With r2SCAN, we obtain for NaCaPt4 (space group F-43m) a magnetization M of 0.00 Bohr magnetons per atom. Calculations on ordered Mg₀.₅Zn₀.₅Se (space group Pmn2₁, orthorhombic) with ensemble Monte Carlo (on r²SCAN's valleys corrected by HSE06) yield an electron ⟨v⟩ over the first 50 nm travelled at F = 100 kV/cm of 2.57 10⁷ cm/s and an electron v_d (100 kV/cm) of 1.36 10⁷ cm/s. Calculations on Al(IO₃)₃ (space group P6₃, hexagonal) with r2SCAN yield a highest piezoelectric coupling k² for thickness-longitudinal vibration of 41.8 %, a maximum longitudinal piezoelectric coefficient d_33 of 35.9 pC/N, a largest e_33 over all crystal orientations of 1.46 C m⁻², a maximum effective transverse piezoelectric coefficient e31,f of 0.13 C m⁻², a piezoelectric voltage coefficient g_33 along the direction of its maximum of 359.2 mV m/N and a (e31,f²/ε)_max of 0.2 GPa. With r²SCAN+U with independent particles and HSE06's gap, where absorption reaches 1 per μm, we obtain for Mn₅O₈ (space group C2/m, monoclinic) (gap: HSE06, wavelength: 589, thickness: 50) a photon energy at which the absorption coefficient reaches 1 μm⁻¹ of 2.48 eV. Calculations on NaZn₂GaTe₄ (space group I4̄2m, tetragonal) with r²SCANh yield a magnetization M of 0.00 Bohr magnetons per atom. With AMSET without the carriers' screening of phonons (r²SCAN's bands fitted to HSE06's, with spin-orbit coupling), we obtain for Be₂SnSiSb₄ (space group I4̄, tetragonal) an electron mobility at 900 K (AMSET) of 316 cm² V⁻¹ s⁻¹, a peak n-type thermoelectric power factor S²σ at 900 K from AMSET of 40.0 μW/(cm K²), a Seebeck coefficient calculated with AMSET at 900 K and an electron concentration of 10¹⁹ cm⁻³ of -260 μV/K, a ZT at optimal n-type doping (T = 900 K, assumed κ_L) of 1.29, an electron drift mobility along the second-best axis at T = 900 K from AMSET of 395 cm² V⁻¹ s⁻¹ and a polar optical phonon scattering rate of electrons in the pure crystal at 900 K of 14.8 per ps. With r2SCAN, we obtain for the (112̄3) face of ScHf₃Co₈ (space group R3m, rhombohedral) a surface energy per unit area of 2.51 J m⁻². With r2SCAN, we obtain for brownmillerite-type Ca₂Al₂O₅ a maximum directional lattice thermal conductivity at 300 K from the Boltzmann transport equation with r2SCAN of 6.22 W m⁻¹ K⁻¹.